Calculated properties

HfZrVS₆ in R3, two-dimensional structure, 1L
functional: HSE06+D3(BJ)
total magnetic moment per atom: 0.11 Bohr magnetons per atom

nickel tantalate in P4₂/mnm
functional: r2SCAN meta-GGA
total magnetic moment per atom: 0.22 Bohr magnetons per atom

Ta₄Mo, (001)-oriented film, around 8 Å thick, {100} surface in the parent cubic setting, substitutional Zr on the outermost Ta sites
functional: DFT-LDA
remark: doubtful: a missing or small moment may come from starting with too little spin, or none
total magnetic moment per atom: 0.00 Bohr magnetons per atom

Y2Co2In in P4/mbm
functional: HISS
remark: doubtful: it relaxed to a cell whose proportions differ from the given one's by over 8%
total magnetic moment per atom: 0.45 Bohr magnetons per atom

Co₃Ag₃Cu in R3m, (112̄0) slab, film thickness 4.0 Å
functional: r2SCAN meta-GGA
total magnetic moment per atom: 0.84 Bohr magnetons per atom

thallium nickelate in Pnma, (100) slab, film thickness 10.6 Å
functional: r2SCAN meta-GGA
total magnetic moment per atom: 0.20 Bohr magnetons per atom

HNiOCl in R3m, (010) slab, film thickness 4.9 Å
functional: r2SCAN meta-GGA
total magnetic moment per atom: 0.50 Bohr magnetons per atom

MnPtSe₂S₂ in P2/m
functional: r2SCAN meta-GGA
remark: not the ground state
total magnetic moment per atom: 0.50 Bohr magnetons per atom

Fe4Co3 in R-3m, (0001) surface, 11.3 Å film
functional: v2-sregTM
total magnetic moment per atom: 2.36 Bohr magnetons per atom

MnIr4 in I4/m, (110) surface, 8.5 Å film
functional: DFT (PBEsol)
remark: not the ground state
total magnetic moment per atom: 0.56 Bohr magnetons per atom

CoAlF₆ in R3̄, (101̄0) slab, film thickness 4.3 Å
functional: HSE06 hybrid DFT
total magnetic moment per atom: 0.50 Bohr magnetons per atom

MgV₅Ru₆, (001)-oriented film, around 13 Å thick, {110} surface in the parent cubic setting, substitutional Fe on the outermost Ru sites
functional: r2SCAN meta-GGA
remark: doubtful
total magnetic moment per atom: 0.02 Bohr magnetons per atom